Calculated properties

K3BaY3Te7 (#156)
functional: r²SCAN
net moment: 0.00 μB/atom

Cu2Mo2Te5 (P21/c)
functional: r2SCAN+rVV10
net moment: 0.00 μB/atom

ScGaSb2 (#10)
functional: r2SCAN+rVV10
net moment: 0.00 μB/atom

Ga8Si (#74)
functional: r²SCAN
net moment: 0.00 μB/atom

CsBiMnCl6 (#149)
functional: r2SCAN+U+rVV10
remark: the magnetic order is undecided
net moment: 0.56 μB/atom

Mn2MoO6 (#162)
functional: r2SCAN+U
net moment: 0.00 μB/atom

LuFe2CrO6 (#146)
functional: r²SCAN
net moment: 0.30 μB/atom

LaBiRuO5 (#2)
functional: r2SCAN+rVV10
net moment: 0.00 μB/atom

Co3Ni4 (I4/mmm)
functional: r²SCAN
net moment: 1.19 μB/atom

PdTe2 (#186)
functional: r²SCAN
net moment: 0.00 μB/atom

ScTi4Co3Pd12 (#160)
functional: r²SCAN
remark: the magnetic order is undecided
net moment: 0.15 μB/atom

KCu2As (#141)
functional: r2SCAN+rVV10
net moment: 0.00 μB/atom

SiCO4 (#119)
functional: r2SCAN+rVV10
net moment: 0.00 μB/atom

Ba2Ca3O5 (#143)
functional: r²SCAN
net moment: 0.00 μB/atom

Au2MoS4 (#12)
functional: r2SCAN+rVV10
net moment: 0.00 μB/atom

GeSe2S (#33)
functional: HSEsol
net moment: 0.00 μB/atom

Ga3Se4 (#13)
functional: r2SCAN+rVV10
net moment: 0.00 μB/atom

Cr2CoGa2 (I4/mmm)
functional: BEEF-vdW
net moment: 0.00 μB/atom

Mg2FeO3(OH)2 (P63/mmc)
functional: r2SCAN+rVV10
net moment: 0.00 μB/atom

Sr2YMnO5 (#12)
functional: r2SCAN+U
net moment: 0.00 μB/atom

SrAl3Ge2 (P4/nmm)
functional: r²SCAN
net moment: 0.00 μB/atom

MgFe2Ir4Al (P4/mmm)
functional: r²SCAN
net moment: 1.13 μB/atom

SrLaMn3Pd9Sb3P4 (P-6)
functional: r²SCAN
net moment: 0.00 μB/atom

MgSb2S4 (#12)
functional: r2SCAN+rVV10
net moment: 0.00 μB/atom